When NaAgMnTe₂ (Cm, #8) (under an applied pressure of 1.5 GPa) is calculated with r2SCAN, the lattice constant a is 7.778 Å, the lattice constant b is 4.498 Å, the lattice constant c is 7.525 Å, the density is 5.564 g/cm³, the mean distance to the nearest neighbour is 2.828 Å and the shortest distance from Mn to its first shell of neighbours is 2.725 Å.
When LaZrNO₂ (Pmma, #51) (at the lattice parameters of LaTiNO₂) is calculated with LAK (remark: doubtful), the hole mass (harmonic mean over directions) is 0.611 m_e.
When C₂₆H₁₈N₄Ni (Cmc2₁, #36) (under an applied pressure of 2 GPa) is calculated with rVV10, the computed band gap is 1.20 eV.
We ran HSE06 on Ti₄N₅ (C2/m, #12) and found that its density of states within about 0.2 eV of the Fermi level is 0.170 states/eV per atom.